Simulation summary

formula  symmetry  system  method  remark  result
silicon (Si)  -  substitutional Co atom, charge 0, spin 1/2, about C3v symmetry, nucleus: Si with 4 Si at 2.35 to 2.38 Å, 3.81 Å from the atom with the most spin, mean of 6 alike  PBEsol on HSE06 geometries  not fully relaxed; another electronic state than HSE06's; may be spin-contaminated  Voronoi spin population of the atom -0.001 electrons
monoclinic hafnium oxide  -  Au replacing Hf, charge 0, spin 1/2, about C1 symmetry, nucleus: Hf with 7 O at 2.04 to 2.26 Å, 2.1 Å from the atom with the most spin  HSE06  this charge is never the stable one  Voronoi spin population of the atom -0.007 electrons; integrated s spin density inside the atomic PAW sphere -0.001 electrons; PAW-sphere p spin population of the atom -0.001 electrons; d-projected spin magnetization within the atom's PAW sphere -0.008 electrons
4H-silicon carbide  -  F replacing C, 4H polytype, charge 0, spin 1/2, on the quasi-cubic site of C, about Cs symmetry, nucleus: Si with 4 C at 1.88 to 1.89 Å, 2.87 Å from the atom with the most spin, mean of 2 alike  r2SCAN on HSE06 geometries  -  Voronoi spin population of the atom 0.007 electrons
α-quartz silica  P3221, #154  pair made of Mg replacing Si and N replacing O, charge +1, spin 1, about C1 symmetry, nucleus: Si with 4 O at 1.59 to 1.83 Å, 2.92 Å from the atom with the most spin  HSE06  -  Voronoi spin population of the atom 0.021 electrons; integrated s spin density inside the atomic PAW sphere 0.003 electrons; PAW-sphere p spin population of the atom 0.006 electrons; d-projected spin magnetization within the atom's PAW sphere 0.005 electrons
β-silicon nitride  P63/m, #176  Au interstitial defect, charge 0, spin 1/2, about C3h symmetry, nucleus: Si with 4 N at 1.73 to 1.77 Å, 2.7 Å from the atom with the most spin, mean of 3 alike  r2SCAN on HSE06 geometries  -  Voronoi spin population of the atom 0.012 electrons